r2SCAN with a full core hole predicts that an O atom (neighbours Zn at 2.10 Å (which has 5 O), In at 2.19 Å (5 O), In at 2.21 Å (5 O), In at 2.48 Å (6 O), In at 2.53 Å (6 O)) in amorphous indium gallium zinc oxide with an atomic ratio of In:Ga:Zn = 2:1:3 (defect-free, melt-quenched sample 7, broadened by 1 eV, energy scale aligned to the experimental peak of ZnO) (remark: such values missed their lab check; a learned potential made the glass) has a rising-edge energy at 0.25 Mb in the O K-edge absorption spectrum of 531.65 eV, an O K-edge absorption centroid position in the 528–548 eV window of 537.80 eV and an energy position E_max of the only O K-edge XAS maximum of 533.2 eV. r2SCAN with half a core hole predicts that an O atom (of a hydroxyl; neighbours Ga at 1.88 Å (which has 4 O), Zn at 1.99 Å (4 O); H at 0.989 Å; 0.99 Å from the defect) at interstitial H (charge +1; as a hydroxyl; nearest metals Ga at 2.4 Å, Zn at 2.4 Å, Zn at 2.4 Å, Zn at 2.7 Å and Zn at 2.9 Å) in amorphous Ga-Zn oxide (Ga:Zn = 1:2) (1 eV broadening, energy scale calibrated to ZnO's measured peak) (remark: such values missed their lab check; a learned potential made the glass; includes a lasting rearrangement of the glass) has a rising-edge energy at 0.25 Mb in the O K-edge absorption spectrum of 533.99 eV, an O K-edge absorption centroid position in the 528–548 eV window of 540.49 eV, an O K-edge XANES peak energy (peak 1 of 3) of 535.8 eV, an energy position of oxygen K-edge XANES peak 2 of 3 of 539.1 eV and an energy of the 3rd of 3 absorption maxima at the oxygen K edge of 540.4 eV. LAK with a full core hole on r2SCAN geometries gives an O atom (neighbours Ga at 1.86 Å (which has 4 O), In at 2.12 Å (5 O), In at 2.14 Å (5 O); 2.19 Å from the defect) at an O vacancy (charge +2; the missing O was bonded to 1 In and 2 Ga; nearest metals Ga at 1.8 Å, Ga at 2.3 Å, In at 2.5 Å, In at 3.1 Å and In at 3.4 Å) in indium gallium oxide (amorphous, 1 In per 1 Ga) (smeared by 1 eV, energy axis anchored to the peak position measured for ZnO) (remark: such values missed their lab check; a learned potential made the glass) a rising-edge energy at 0.25 Mb in the O K-edge absorption spectrum of 531.90 eV, an O K-edge absorption centroid position in the 528–548 eV window of 538.36 eV, an O K-edge XANES peak energy (peak 1 of 2) of 533.4 eV and an energy position of oxygen K-edge XANES peak 2 of 2 of 545.1 eV. LAK with a full core hole on r2SCAN geometries gives an O atom (neighbours Ga at 1.84 Å (which has 5 O), Ga at 1.87 Å (5 O), In at 2.09 Å (4 O)) in amorphous InGaZnO4 of low density (4.75 g/cm³) (defect-free, quenched sample 7, 1 eV broadening, energy scale calibrated to ZnO's measured peak) (remark: such values missed their lab check; a learned potential made the glass) a rising-edge energy at 0.25 Mb in the O K-edge absorption spectrum of 532.17 eV, an O K-edge absorption centroid position in the 528–548 eV window of 539.13 eV, an O K-edge XANES peak energy (peak 1 of 3) of 534.9 eV, an energy position of oxygen K-edge XANES peak 2 of 3 of 540.1 eV and an energy of the 3rd of 3 absorption maxima at the oxygen K edge of 545.1 eV. r2SCAN with a full core hole predicts that an O atom (neighbours Ga at 1.91 Å (which has 5 O), In at 2.06 Å (6 O), In at 2.18 Å (6 O), In at 2.32 Å (6 O); 2.36 Å from the defect) at an O vacancy (charge +2; the missing O was bonded to 3 In and 1 Zn; nearest metals In at 2.3 Å, In at 2.3 Å, Zn at 2.5 Å, In at 2.5 Å and Ga at 3.4 Å) in amorphous indium gallium zinc oxide with an atomic ratio of In:Ga:Zn = 3:2:1 (smeared by 1 eV, energy axis anchored to the peak position measured for ZnO) (remark: such values missed their lab check; a learned potential made the glass; includes a lasting rearrangement of the glass) has a rising-edge energy at 0.25 Mb in the O K-edge absorption spectrum of 532.24 eV, an O K-edge absorption centroid position in the 528–548 eV window of 538.84 eV, an O K-edge XANES peak energy (peak 1 of 4) of 534.2 eV, an energy position of oxygen K-edge XANES peak 2 of 4 of 536.7 eV, an energy of the 3rd of 4 absorption maxima at the oxygen K edge of 539.4 eV and a 4th peak energy in O K-XANES (of 4 peaks) of 546.4 eV. LAK with a full core hole on r2SCAN geometries predicts that an O atom (of a hydroxyl; neighbours Ga at 1.85 Å (which has 4 O), In at 2.35 Å (6 O), In at 2.49 Å (6 O); H at 1.013 Å; 1.01 Å from the defect) at interstitial H (charge +1; as a hydroxyl; nearest metals Ga at 2.4 Å, In at 2.8 Å, Ga at 2.8 Å, In at 3.0 Å and Ga at 3.1 Å) in amorphous In-Ga oxide (In:Ga = 1:2) (1 eV broadening, energy scale calibrated to ZnO's measured peak) (remark: such values missed their lab check; a learned potential made the glass) has a rising-edge energy at 0.25 Mb in the O K-edge absorption spectrum of 533.41 eV, an O K-edge absorption centroid position in the 528–548 eV window of 539.53 eV, an O K-edge XANES peak energy (peak 1 of 5) of 535.6 eV, an energy position of oxygen K-edge XANES peak 2 of 5 of 538.0 eV, an energy of the 3rd of 5 absorption maxima at the oxygen K edge of 540.0 eV and a 4th peak energy in O K-XANES (of 5 peaks) of 542.9 eV. LAK with a full core hole on r2SCAN geometries gives an O atom (neighbours Ga at 1.84 Å (which has 4 O), Ga at 1.88 Å (4 O), In at 2.15 Å (6 O)) in amorphous In-Ga-Zn oxide (In:Ga:Zn = 1:4:1) (defect-free, quenched sample 8, 1 eV broadening, energy scale calibrated to ZnO's measured peak) (remark: such values missed their lab check; a learned potential made the glass) a rising-edge energy at 0.25 Mb in the O K-edge absorption spectrum of 532.34 eV, an O K-edge absorption centroid position in the 528–548 eV window of 538.50 eV, an O K-edge XANES peak energy (peak 1 of 2) of 534.3 eV and an energy position of oxygen K-edge XANES peak 2 of 2 of 537.9 eV. r2SCAN with half a core hole predicts that an O atom (neighbours Zn at 1.95 Å (which has 4 O), In at 2.16 Å (6 O), In at 2.18 Å (6 O), In at 2.24 Å (5 O)) in amorphous indium gallium zinc oxide with an atomic ratio of In:Ga:Zn = 2:1:1 (defect-free, melt-quenched sample 6, broadened by 1 eV, energy scale aligned to the experimental peak of ZnO) (remark: such values missed their lab check; a learned potential made the glass) has a rising-edge energy at 0.25 Mb in the O K-edge absorption spectrum of 531.64 eV, an O K-edge absorption centroid position in the 528–548 eV window of 538.61 eV, an O K-edge XANES peak energy (peak 1 of 4) of 533.3 eV, an energy position of oxygen K-edge XANES peak 2 of 4 of 537.7 eV, an energy of the 3rd of 4 absorption maxima at the oxygen K edge of 540.3 eV and a 4th peak energy in O K-XANES (of 4 peaks) of 546.4 eV. LAK with a full core hole on r2SCAN geometries gives an O atom (neighbours Zn at 1.95 Å (which has 4 O), Ga at 2.02 Å (4 O), Zn at 2.05 Å (4 O), Zn at 2.12 Å (4 O); 3.97 Å from the defect) at an O vacancy (charge +2; the missing O was bonded to 3 Ga; nearest metals Ga at 2.5 Å, Ga at 3.3 Å, Zn at 3.3 Å, Zn at 3.4 Å and Ga at 3.5 Å) in gallium zinc oxide (amorphous, 2 Ga per 1 Zn) (smeared by 1 eV, energy axis anchored to the peak position measured for ZnO) (remark: such values missed their lab check; a learned potential made the glass; includes a lasting rearrangement of the glass) a rising-edge energy at 0.25 Mb in the O K-edge absorption spectrum of 532.20 eV, an O K-edge absorption centroid position in the 528–548 eV window of 538.38 eV, an O K-edge XANES peak energy (peak 1 of 3) of 533.8 eV, an energy position of oxygen K-edge XANES peak 2 of 3 of 539.8 eV and an energy of the 3rd of 3 absorption maxima at the oxygen K edge of 544.5 eV. r2SCAN with half a core hole gives an O atom (neighbours Ga at 1.85 Å (which has 5 O), Ga at 1.90 Å (3 O), Zn at 1.97 Å (5 O); 3.24 Å from the defect) at an O vacancy (charge 0; the missing O was bonded to 3 Ga; nearest metals Ga at 1.5 Å, Ga at 1.7 Å, Ga at 2.9 Å, Ga at 3.0 Å and Zn at 3.5 Å) in gallium zinc oxide (amorphous, 5 Ga per 1 Zn) (smeared by 1 eV, energy axis anchored to the peak position measured for ZnO) (remark: such values missed their lab check; a learned potential made the glass) a rising-edge energy at 0.25 Mb in the O K-edge absorption spectrum of 532.26 eV, an O K-edge absorption centroid position in the 528–548 eV window of 539.22 eV, an O K-edge XANES peak energy (peak 1 of 3) of 534.7 eV, an energy position of oxygen K-edge XANES peak 2 of 3 of 538.8 eV and an energy of the 3rd of 3 absorption maxima at the oxygen K edge of 546.5 eV. LAK with a full core hole on r2SCAN geometries gives an O atom (neighbours Ga at 1.83 Å (which has 5 O), Ga at 1.92 Å (5 O), In at 2.27 Å (6 O), In at 2.50 Å (6 O)) in amorphous indium gallium zinc oxide with an atomic ratio of In:Ga:Zn = 1:2:1 (defect-free, melt-quenched sample 7, broadened by 1 eV, energy scale aligned to the experimental peak of ZnO) (remark: such values missed their lab check; a learned potential made the glass) a rising-edge energy at 0.25 Mb in the O K-edge absorption spectrum of 532.25 eV, an O K-edge absorption centroid position in the 528–548 eV window of 538.79 eV, an O K-edge XANES peak energy (peak 1 of 4) of 534.0 eV, an energy position of oxygen K-edge XANES peak 2 of 4 of 536.5 eV, an energy of the 3rd of 4 absorption maxima at the oxygen K edge of 539.0 eV and a 4th peak energy in O K-XANES (of 4 peaks) of 541.4 eV. r2SCAN with a full core hole predicts that the mean spectrum of 8 random O atoms in indium gallium oxide (amorphous, 3 In per 1 Ga) (defect-free, melt-quenched sample 7, broadened by 1 eV, energy scale aligned to the experimental peak of ZnO) (remark: such values missed their lab check; a learned potential made the glass) has a rising-edge energy at 0.25 Mb in the O K-edge absorption spectrum of 531.93 eV, an O K-edge absorption centroid position in the 528–548 eV window of 538.41 eV, an O K-edge XANES peak energy (peak 1 of 2) of 534.0 eV and an energy position of oxygen K-edge XANES peak 2 of 2 of 538.8 eV. LAK with a full core hole on r2SCAN geometries gives an O atom (neighbours Zn at 1.95 Å (which has 4 O), Zn at 1.95 Å (4 O), Zn at 1.96 Å (4 O), Zn at 2.05 Å (4 O)) in gallium zinc oxide (amorphous, 1 Ga per 5 Zn) (defect-free, melt-quenched sample 4, broadened by 1 eV, energy scale aligned to the experimental peak of ZnO) (remark: such values missed their lab check; a learned potential made the glass) a rising-edge energy at 0.25 Mb in the O K-edge absorption spectrum of 532.32 eV, an O K-edge absorption centroid position in the 528–548 eV window of 538.42 eV, an O K-edge XANES peak energy (peak 1 of 2) of 536.1 eV and an energy position of oxygen K-edge XANES peak 2 of 2 of 538.2 eV. r2SCAN with half a core hole gives an O atom (neighbours Zn at 1.87 Å (which has 4 O), Zn at 2.01 Å (4 O), Zn at 2.01 Å (4 O), Zn at 2.08 Å (4 O)) in gallium zinc oxide (amorphous, 1 Ga per 1 Zn) (sample from quench run 8, no defects, structurally rearranged to lower energy, line broadening of 1 eV, absolute energy scale set by the measured peak of ZnO) (remark: such values missed their lab check; a learned potential made the glass) a rising-edge energy at 0.25 Mb in the O K-edge absorption spectrum of 531.90 eV, an O K-edge absorption centroid position in the 528–548 eV window of 539.07 eV, an O K-edge XANES peak energy (peak 1 of 3) of 534.9 eV, an energy position of oxygen K-edge XANES peak 2 of 3 of 538.0 eV and an energy of the 3rd of 3 absorption maxima at the oxygen K edge of 544.3 eV. LAK with a full core hole on r2SCAN geometries predicts that an O atom (neighbours Ga at 1.81 Å (which has 4 O), In at 2.14 Å (5 O), In at 2.17 Å (4 O); 3.38 Å from the defect) at an O vacancy (charge 0; the missing O was bonded to 3 In; nearest metals In at 1.8 Å, In at 2.0 Å, In at 2.5 Å, Zn at 3.4 Å and Ga at 3.5 Å) in amorphous In-Ga-Zn oxide (In:Ga:Zn = 2:3:1) (1 eV broadening, energy scale calibrated to ZnO's measured peak) (remark: such values missed their lab check; a learned potential made the glass) has a rising-edge energy at 0.25 Mb in the O K-edge absorption spectrum of 531.40 eV, an O K-edge absorption centroid position in the 528–548 eV window of 538.94 eV, an O K-edge XANES peak energy (peak 1 of 3) of 535.6 eV, an energy position of oxygen K-edge XANES peak 2 of 3 of 537.6 eV and an energy of the 3rd of 3 absorption maxima at the oxygen K edge of 545.2 eV. r2SCAN with half a core hole predicts that an O atom (neighbours Zn at 1.92 Å (which has 4 O), In at 2.03 Å (5 O), In at 2.07 Å (6 O)) in amorphous indium gallium zinc oxide with an atomic ratio of In:Ga:Zn = 5:1:3 (sample from quench run 6, no defects, structurally rearranged to lower energy, line broadening of 1 eV, absolute energy scale set by the measured peak of ZnO) (remark: such values missed their lab check; a learned potential made the glass) has a rising-edge energy at 0.25 Mb in the O K-edge absorption spectrum of 531.23 eV, an O K-edge absorption centroid position in the 528–548 eV window of 538.77 eV, an O K-edge XANES peak energy (peak 1 of 4) of 533.8 eV, an energy position of oxygen K-edge XANES peak 2 of 4 of 538.7 eV, an energy of the 3rd of 4 absorption maxima at the oxygen K edge of 541.4 eV and a 4th peak energy in O K-XANES (of 4 peaks) of 545.8 eV.